Calculated properties

With HSE, we obtain for AlB2-type niobium diboride (+1.6% biaxial strain in the (10-10) plane, other dimensions held) a lowest optical phonon at the zone centre (negative if imaginary) of 396.1 cm⁻¹.